Computed values

At the r2SCAN meta-GGA level, Co24Ni5 [I-43m] shows a formation energy per atom of 0.06 eV atom⁻¹.